Q: What does PBE0@PBE give for Ga3Al2As2Sb3 in Cm, #8?
A: The calculated band gap is 1.62 eV.

Task: estimate the HSE06@PBE result for 1T-SnSe2.
Answer: calculated band gap 0.89 eV
As measured, it has a band gap of 1.02 eV.

Q: What does LDA give for BN in Fmm2, #42?
A: The calculated band gap is 2.97 eV.
In experiments on BN (hexagonal, P63/mmc), the band gap is 6.4 eV (approximate).

Q: What does r2SCAN give for Al2PAs in P-4m2, #115 (+3% shear, axes [001] and [110])?
A: The calculated band gap is 1.65 eV.

Task: estimate the r2SCAN+D4 result for InGaPAs in P3m1, #156 (+1% (11-20) biaxial strain, out-of-plane dimension fixed).
Answer: calculated band gap 0.61 eV

Task: estimate the HSE06@PBE result for a two-dimensional (2D) nanosheet of GeS2.
Answer: calculated band gap 2.58 eV

Task: estimate the GW (G0W0@PBE) result for quartz-type GeO2.
Answer: calculated band gap 5.97 eV
In the lab, it shows a band gap of 6.6 eV (hexagonal, quartz type).

Q: What does MS2 give for SnPb2Si3Ge6 in P31m, #157 (-2.4% (0001) biaxial strain)?
A: The calculated band gap is 0.00 eV.

Task: estimate the BLYP result for ThBi2 in P4/nmm, #129 (4 GPa).
Answer: calculated band gap 0.00 eV

Task: estimate the HSE06 result for InAl3P2As2 in Pm (+0.8% biaxial strain in the (001) plane).
Answer: calculated band gap 1.79 eV

Task: estimate the revPBE+D3 result for LiLa4CuO8 in Cmmm (+2.4% uniaxial strain along [100]).
Answer: calculated band gap 0.64 eV

Task: estimate the r2SCAN+rVV10 result for AlBN2 in Pmn21, #31.
Answer: calculated band gap 4.70 eV

Task: estimate the PBE result for WSnS2Te2 in P-6m2, #187 (6 GPa).
Answer: calculated band gap 0.00 eV

Task: estimate the PBEsol result for AgAuB2C2 in P-3m1.
Answer: calculated band gap 0.00 eV

Q: What does PBE give for HfVO4 in P21, #4 (ferromagnetic configuration)?
A: The calculated band gap is 0.00 eV.

Task: estimate the PBEsol result for Cu4As2Se in P-6m2, #187.
Answer: calculated band gap 0.00 eV